1. low-density a-InGaZnO4 (ρ = 5.24 g/cm³), In atom (with a share of the trapped electrons; neighbours O at 2.06, 2.18 and 2.19 Å; nearest metal Zn at 2.63 Å; 1.86 Å from the defect) at an O vacancy (charge 0; the missing O was bonded to 1 In and 3 Zn; nearest metals Zn at 1.8 Å, In at 1.9 Å, Zn at 2.3 Å and Zn at 2.7 Å): LAK on r2SCAN geometries (remark: such values missed their lab check, which had only other elements; a learned potential made the glass) ¹¹⁵In quadrupolar coupling constant C_Q -363 MHz, electric-field-gradient (EFG) asymmetry η 0.74